First-principles data

Within DFT (PBEsol), B2 MgAg (Pm-3m) (at 4 GPa) is found to have a DOS within ~0.2 eV of E<sub>F</sub> of 0.270 states/eV per atom, an average Fermi velocity of 12.82 10⁵ m/s, a free-carrier plasma energy averaged over all directions of 8.634 eV and a ⟨ρλ⟩ (orientational average) of 8.947 10⁻¹⁶ Ω m².